Calculations on a chlorine substitutional on oxygen neighboring an yttrium substitutional on zirconium in monoclinic ZrO2 (#14) (charge +1, spin 1/2, on the O site with 3 Zr at a mean 2.09 Å, about C1 symmetry, nucleus: Zr with 7 O at 2.04 to 2.28 Å, 2.21 Å from the atom with the most spin) with r²SCAN on HSE06 geometries (remark: this charge is never the stable one) yield a quadrupole interaction constant eQV_zz/h for zirconium-91 of 21.1 MHz and a site spin magnetisation (Voronoi-cell integration) of -0.013 electrons.